DFT results

[HSE06-D3(BJ)//r2SCAN+rVV10] Si(100)-(2×1), OH + H on every dimer, non-alternating (all OH on the same side of the dimer row), reaction O-H* + O-SiH2Cl* → (O)2SiH2* + HCl (later ligand exchange; following O-H* + SiH2Cl2 → O-SiH2Cl* + HCl; the grafted Si is bonded to one O of the surface), lateral cell area of 1.18 nm² (remark: r2SCAN+rVV10 missed its lab check on barriers): energy barrier = 1.13 eV, energy barrier of the reverse surface reaction, from adsorbed products = 0.81 eV